DFT results

We ran r²SCAN on the (103) surface of LaMn2P2 [I4/mmm] and found that its work function Φ is 3.03 eV.

When orthorhombic SrPtZn(001) [Cmcm] is calculated with r²SCAN, the work function Φ is 3.08 eV.

When orthorhombic PrRhSi₂(061) [Cmcm] is calculated with r²SCAN, the work function Φ is 3.81 eV.

When tetragonal ScCu₂(112) [I4/mmm] is calculated with r²SCAN, the work function Φ is 3.05 eV.

When the (170) surface of SrPdCd2 [Cmcm] is calculated with r²SCAN, the work function Φ is 2.99 eV.

When orthorhombic La₆MgCo₂(100) [Immm] (no spin) is calculated with r²SCAN, the work function Φ is 2.78 eV.

We ran r²SCAN on tetragonal MnFe₃Al₄(104) [P4/mmm] and found that its work function Φ is 4.61 eV.

We ran r2SCAN+rVV10 on tetragonal VCuAl₂(103) [P4/mmm] and found that its work function Φ is 4.55 eV.

When tetragonal BaAl₄(100) [I4/mmm] is calculated with GGA-PBEsol, the work function Φ is 3.48 eV.

When the (110) surface of La2HgSb4 [P-4m2] is calculated with r2SCAN+rVV10, the work function Φ is 4.06 eV.

When the (310) surface of CaNi4Sn2 [I4/mcm] (no spin) is calculated with r²SCAN, the work function Φ is 4.13 eV.

When rhombohedral Mg₄NiRh₃(011̄5) [R3̄m] (no spin) is calculated with r²SCAN, the work function Φ is 4.09 eV.